PBEsol gives orthorhombic Ti₂N₂O [Cmc2₁, #36] a lattice parameter a of 10.03 angstrom, a cell parameter along the b axis of 5.981 angstrom, a lattice parameter c of 5.427 angstrom, a mass density of 2.853 g/cm³ and an average nearest-neighbour interatomic distance of 1.843 angstrom. r²SCAN predicts that cubic BaZrO₃ has a compression modulus of 164 GPa.